Calculations on orthorhombic AlGa₄N₃O₃ (space group Pmm2) with MS0 yield a mixing energy relative to Al₅N₃O₃ and Ga₅N₃O₃ in the Pmm2 structure of 37.69 meV per atom.